Computed values

Calculations on a Cl atom (in CH3AlCl; bonded to Al) of reacted AlMe2Cl (split into CH3AlCl2 (with Cl from the slab, on Cl) and CH3 (on Si)) on Si0.5Ge0.5(100)-(2×1), with one Cl on each dimer atom (coverage 0.82 per nm²) with r²SCAN+rVV10 (remark: one random arrangement of the alloy; other products may be lower) yield a bond length Cl-Al of 2.12 Å and a height above the adsorbate-free surface's top heavy atom of 2.4 Å. With r²SCAN+rVV10, we obtain for a Cl atom (bonded to Al) of intact adsorbed AlCl3 on clean (101)-oriented anatase-type TiO₂ surface (adsorbed at a surface density of 0.86 × 10¹⁴ per cm²) a bond length Cl-Al of 2.09 Å and a height above the adsorbate-free surface's top heavy atom of 3.1 Å. Calculations on a Cl atom (bonded to Al, and to Ru of the surface; one of 2 alike) of intact adsorbed AlMeCl2 on bare Ru(0001) (coverage 0.99 per nm²) with r²SCAN+rVV10 (remark: at best metastable, as a reacted form is lower) yield a bond length Cl-Al of 2.30 Å, a bond length Cl-Ru (to the surface) of 2.46 Å and a height above the adsorbate-free surface's top heavy atom of 2.5 Å.